monoclinic HfRuI2Br4 [C2/m, no. 12]
functional: r²SCAN+D3(BJ)
remark: doubtful
direction-averaged hole mass m_h (harmonic mean): 6.197 mₑ

Cu3AuI4 [P-43m]
functional: r2SCAN
direction-averaged hole mass m_h (harmonic mean): 0.409 mₑ
E_mix (ref. CuI and AuI, both F-43m): 5.762 meV/atom

rhombohedral SnCdHg3S5 [R3m, no. 160]
functional: rSCAN
remark: doubtful
direction-averaged hole mass m_h (harmonic mean): 0.299 mₑ

tetragonal ordered CaCd0.5Zn0.5Te2 [I-4, no. 82]
functional: mTASK
direction-averaged hole mass m_h (harmonic mean): 1.209 mₑ

rhombohedral ordered PbMgS1.5Se0.5 [R-3m, no. 166]
functional: AM05
direction-averaged hole mass m_h (harmonic mean): 0.298 mₑ

rhombohedral gadolinium indate [R-3c, no. 167]
functional: r2SCAN
remark: doubtful
direction-averaged hole mass m_h (harmonic mean): 1.316 mₑ

tetragonal YLi5F8 [I-4m2, no. 119]
functional: PBEsol
remark: doubtful
direction-averaged hole mass m_h (harmonic mean): 3.760 mₑ

monoclinic C3ClN [P2_1/m, no. 11]
functional: r²SCAN+D3(BJ)
remark: doubtful
direction-averaged hole mass m_h (harmonic mean): 1.518 mₑ

orthorhombic KGa2F7 [Cmmm, no. 65]
functional: r2SCAN
remark: doubtful
direction-averaged hole mass m_h (harmonic mean): 4.009 mₑ

BiTaSe4 [I41/a]
functional: r2SCAN
direction-averaged hole mass m_h (harmonic mean): 0.551 mₑ

trigonal Mg2Al2S3Te2 [P-3m1, no. 164]
functional: LDA
direction-averaged hole mass m_h (harmonic mean): 0.418 mₑ

trigonal RbK2I3 [P-3m1, no. 164]
functional: mBEEF
direction-averaged hole mass m_h (harmonic mean): 1.355 mₑ

tetragonal ordered In0.5Al0.5As0.25Sb0.75 [P-4m2, no. 115]
functional: TM
direction-averaged hole mass m_h (harmonic mean): 0.111 mₑ

monoclinic Sn2MgO2Cl2 [C2/m, no. 12]
functional: r²SCAN+rVV10
direction-averaged hole mass m_h (harmonic mean): 0.830 mₑ

muriate of potash
functional: WC
direction-averaged hole mass m_h (harmonic mean): 1.579 mₑ

MgHgO2 [R-3m]
functional: PBEsol
direction-averaged hole mass m_h (harmonic mean): 1.297 mₑ
Voigt–Reuss–Hill shear modulus: 29.42 GPa
E_Hill: 80.60 GPa
elastic modulus C11: 143.8 GPa
elastic modulus C12: 48.10 GPa

tetragonal ordered Ba0.5Sr0.5TaNO2 [I4mm, no. 107]
functional: PBEsol
direction-averaged hole mass m_h (harmonic mean): 0.488 mₑ
ω_max(Γ) of the simulation cell: 921.1 cm-1

Mg2HgN2 [C2/m]
functional: LDA
remark: doubtful
direction-averaged hole mass m_h (harmonic mean): 1.120 mₑ

InGa4BP6 [P3m1]
functional: TASK
direction-averaged hole mass m_h (harmonic mean): 0.318 mₑ

trigonal SrZnCdF6 [P312, no. 149]
functional: SOGGA
direction-averaged hole mass m_h (harmonic mean): 4.404 mₑ
Voigt–Reuss–Hill shear modulus: 21.82 GPa
E_Hill: 59.07 GPa
ω_max(Γ) of the simulation cell: 422.8 cm-1
E_mix (ref. SrZn2F6 and SrCd2F6, both P-31m): 5.969 meV/atom
Hill-averaged Poisson ratio: 0.354

monoclinic Ba2CdC3N6 [C2/m, no. 12]
functional: PBEsol
remark: doubtful
direction-averaged hole mass m_h (harmonic mean): 1.177 mₑ

monoclinic ordered NaScS1.5Te0.5 [C2, no. 5]
functional: PBEsol
remark: doubtful
direction-averaged hole mass m_h (harmonic mean): 1.584 mₑ

rhombohedral KF3 [R-3m, no. 166]
functional: TASK
remark: doubtful
direction-averaged hole mass m_h (harmonic mean): 8.601 mₑ

triclinic ordered AgAl0.5Ga0.5STe [P1, no. 1]
functional: PBEsol
direction-averaged hole mass m_h (harmonic mean): 0.251 mₑ
Voigt–Reuss–Hill shear modulus: 19.36 GPa
E_Hill: 52.34 GPa
ω_max(Γ) of the simulation cell: 411.1 cm-1
E_mix (ref. AgAlSTe and AgGaSTe, both Cc): 0.667 meV/atom
Hill-averaged Poisson ratio: 0.351

tetragonal BeHg2Zn2Se5 [I-4m2, no. 119]
functional: mBEEF
direction-averaged hole mass m_h (harmonic mean): 0.216 mₑ

monoclinic CuBi2F8 [C2/m, no. 12]
functional: r²SCAN+rVV10
remark: doubtful
direction-averaged hole mass m_h (harmonic mean): 4.002 mₑ

orthorhombic BaPbHf2O6 [Imm2, no. 44]
functional: LDA
direction-averaged hole mass m_h (harmonic mean): 1.090 mₑ

Zn3CdSSe2Te [Pm]
functional: r2SCAN
direction-averaged hole mass m_h (harmonic mean): 0.266 mₑ
ω_max(Γ) of the simulation cell: 272.3 cm-1
E_mix (ref. Cd4SSe2Te and Zn4SSe2Te, both Amm2): 19.43 meV/atom

orthorhombic Li2CaSnTe2Se2 [Fmm2, no. 42]
functional: TM
direction-averaged hole mass m_h (harmonic mean): 0.579 mₑ

rhombohedral CdZn5Te6 [R3m, no. 160]
functional: r²SCAN+rVV10
direction-averaged hole mass m_h (harmonic mean): 0.335 mₑ

AgAl3P2Se2 [P-4m2]
functional: LDA
remark: doubtful
direction-averaged hole mass m_h (harmonic mean): 0.452 mₑ

trigonal MgTlBiCl6 [P312, no. 149]
functional: rMS-RPBEl
direction-averaged hole mass m_h (harmonic mean): 3.345 mₑ